Calculated properties

According to r²SCANh, K₂ZnTiO₄ [I-4] has a calculated least direct gap of 5.52 eV, a density of 3.35 g/cm³ and an energy above competing phases of 17 meV/atom.